DFT results

We ran r2SCAN + SOC on Ba₂Lu(BO₃)₂Cl (space group #11) and found that its spin-splitting energy ΔE (VB) is 0.00 meV, its linear-in-k valence-band spin-splitting parameter is 0.00 eV Å, its spin-splitting energy ΔE (CB) is 0.00 meV and its spin-splitting coefficient αCB is 0.00 eV Å.

We ran r²SCAN on Mo₄Cr₂Al₃C₃ (space group #15) and found that its minimum chromium–carbon bond distance d_min is 2.05 Å, its minimum molybdenum–carbon bond distance d_min is 2.08 Å and its minimum chromium–aluminum bond distance d_min is 2.73 Å.

We ran r²SCAN on Y₂Sc₂Ga₂O (space group #139) and found that its B0 is 87 GPa.

We ran r²SCAN on Mg₃Al₅ (space group #194) and found that its Drude plasma frequency is 5.09 eV, its rms Fermi velocity ⟨v_F²⟩^(1/2) is 7.71 ×10⁵ m/s, its ρ·λ is 15.7 ×10⁻¹⁶ Ω m², its plasma frequency along the direction where it is lowest is 5.06 eV, its ħω_p (max) is 5.15 eV and its resistivity scaling figure of merit ρλ for the best axis is 15.6 ×10⁻¹⁶ Ω m².

We ran r2SCAN+rVV10 on Cs3Rb2KI6 (space group C2/m) and found that its density of states effective mass for electrons is 0.35 m0, its effective density of states at the conduction band edge at 300 K is 5.1e+18 cm⁻³, its energy separation to the next conduction band is 0.47 eV, its hole effective mass is 2.8 m0, its hole density-of-states effective mass is 4.7 m0 and its valence-band effective DOS at 300 K is 2.5e+20 cm⁻³.

We ran r²SCAN on Hf₃ZrSi₄ (space group #6) and found that its Si–Si nearest-neighbor distance is 2.46 Å, its minimum hafnium–silicon bond distance d_min is 2.70 Å and its minimum zirconium–silicon bond distance d_min is 2.72 Å.

When CrB-type NdPt is calculated with r²SCAN, the intensity reflection coefficient at 450 nm is 51 %, the intensity reflection coefficient at 550 nm is 46 %, the intensity reflection coefficient at 633 nm is 41 % and the intensity reflection coefficient at 650 nm is 40 %.

When ZrRhP (space group #62) is calculated with r²SCAN, the B0 is 210 GPa.

When CuMgZn2S4 (space group I-42m) is calculated with r²SCAN, the electric field gradient Vzz at S is -3.79 ×10²¹ V/m², the S quadrupolar asymmetry parameter ηQ is 0.11, the size of the S NMR quadrupolar coupling CQ is 6.36 MHz and the S NQR frequency ν_NQR (highest line) is 3.19 MHz.

When Y₃TiO₅(OH)₃ (space group #11) is calculated with r²SCAN, the average Bader charge of Y is 2.27 e, the average Bader charge of Ti is 2.25 e, the average Bader charge of O is -1.35 e and the average Bader charge of H is 0.58 e.

When Hf₂TiZnN (space group #123) is calculated with r²SCAN, the wavelength of the dip in reflectivity is 520 nm and the minimum reflectance of the dip is 48 %.

When Tl2HgNpCl8 (space group P2/m) is calculated with r2SCAN+rVV10, the site-resolved magnetic moment (Np) is 2.86 μB.

We ran r2SCAN+rVV10 on InSbTe3 (space group P21/m) and found that its B0 is 30 GPa.

We ran r²SCAN on HoNi₄P₂ (space group #136) and found that its shear modulus G is 85.3 GPa, its modulus of elasticity in tension is 222 GPa, its Poisson ratio is 0.30, its mass density is 8.69 g/cm^3, its bulk modulus is 185 GPa and its universal elastic anisotropy (AU) is 0.21.

We ran r2SCAN+rVV10 on cubic CsCdCl3 (space group Pm-3m) and found that its 5p orbital population per Cs atom (occupied states) is 6.0, its VBM-referenced center of mass of the occupied Cs 5p partial DOS is -5.91 eV, its 4d orbital population per Cd atom (occupied states) is 10, its VBM-referenced center of mass of the occupied Cd 4d partial DOS is -6.73 eV, its 3p orbital population per Cl atom (occupied states) is 5.7 and its VBM-referenced center of mass of the occupied Cl 3p partial DOS is -1.26 eV.

We ran r2SCAN+rVV10 on C12H32O22Yb2 (space group P-1) and found that its E(VB) − E(VB−1) in the spin channel of the valence-band maximum is 0.00 eV and its depth of the opposite-spin valence-band top below the VBM is 0.32 eV.

When Sc6PTe3Se2 (space group C2/m) is calculated with r²SCAN, the Drude plasma frequency is 2.09 eV, the rms Fermi velocity ⟨v_F²⟩^(1/2) is 2.63 ×10⁵ m/s, the ρ·λ is 31.8 ×10⁻¹⁶ Ω m², the plasma frequency along the direction where it is lowest is 1.34 eV, the ħω_p (max) is 2.42 eV and the resistivity scaling figure of merit ρλ for the best axis is 24.4 ×10⁻¹⁶ Ω m².

We ran r2SCAN+rVV10 on KNaB₂Cl₈ (space group #148) and found that its electron effective mass is 1.40 m0.

We ran r2SCAN+U on Al₂V₂O₇ (space group #15) and found that its site-resolved magnetic moment (V) is 0.77 μB.

When Sr₃LaTi₂O₈ (space group #1) is calculated with r2SCAN+U, the electron effective mass is 2.10 m0.

We ran r2SCAN+rVV10 on HgBi₂ (space group #15) and found that its formation enthalpy is 0.06 eV per atom.

When platinum(IV) oxide (space group #166) is calculated with r2SCAN+rVV10, the formation enthalpy is -0.56 eV per atom. Experimentally, PtO2 (phase not stated) has a formation enthalpy of -0.464 eV/atom (298 K).

When Tl₃ScPu₂Se₆ (space group #12) is calculated with HSE06, the computed direct gap Eg^dir is 1.92 eV.

We ran r²SCAN on Ba₈Ga₁₀O₅(BO₃)₁₂ (space group #2) and found that its ΔE_hull is 0.0 meV per atom, its energy of cohesion is 5.96 eV per atom and its mass density is 4.49 g/cm^3.

We ran r²SCAN on Ca₂Pd₃Ga₂ (space group #12) and found that its average volume of calcium atoms by Bader partitioning is 14.0 Å^3, its average volume of palladium atoms by Bader partitioning is 23.7 Å^3 and its average volume of gallium atoms by Bader partitioning is 18.7 Å^3.

When Ta₃MoZn₈ (space group #156) is calculated with r²SCAN, the bandwidth of hyperbolic dispersion is 0.00 eV and the mean interband ε″ (800–2500 nm) is 38.

We ran r2SCAN shifted to the HSE06 gap on Na3Y3PdO8 (space group R-3m) and found that its E_onset (direct absorption, α = 1/μm) is 3.74 eV, its computed optical absorption onset relative to Eg is 0.52 eV, its E_onset (direct absorption, α = 10/μm) is 4.23 eV, its optical absorption coefficient for vertical transitions at a wavelength of 589 nm is 0.00 per μm and its ideal solar conversion efficiency of a 0.5 micron thick PV cell without phonon-assisted absorption is 0.7 %.

We ran r²SCAN on Sr2CaAu4Ga3 (space group P-4m2) and found that its size of the Ca NMR quadrupolar coupling CQ is 2.08 MHz and its Ca NQR frequency ν_NQR (highest line) is 0.445 MHz.

When Lu₂Co(SO₄)₂(TeO₃)₂ (space group #2) is calculated with r2SCAN+U, the elastic stiffness C24 is -9.1 GPa, the elastic stiffness C25 is 1.7 GPa, the elastic stiffness C26 is 21.0 GPa, the elastic stiffness C34 is -15.8 GPa, the elastic stiffness C35 is -4.6 GPa and the elastic stiffness C36 is 0.6 GPa.

When TaMnFeIr (space group #216) is calculated with r²SCAN, the lightness (L*) is 80, the a* is -2, the b* is 3 and the chroma C* is 3.

When manganese metastannate (space group #167) is calculated with r2SCAN+U shifted to the HSE06 gap, the ordinary index no at 589 nm (E ⊥ c) is 2.07 and the refractive index nc at 589 nm is 2.02.

When Ba₃Au₄In₄ (space group #71) is calculated with r²SCAN, the σ_abs/V for a small spherical nanoparticle in water at λ = 400–700 nm is 32 μm²/μm³ and the σ_abs/V for a small spherical nanoparticle in water at λ = 700–1350 nm is 5.9 μm²/μm³.